{"formula": "monoclinic hafnium oxide", "sg": "#14", "case": "carbon-copper pair (C_O–Cu_i), charge -1, on the O site with 4 Hf at 2.14 to 2.25 Å, atom: C with 1 Cu at 1.92 Å and 4 Hf at 2.13 to 2.22 Å, part of the defect", "xc": "r²SCAN", "C Bader charge q (ground state) [e]": -1.76}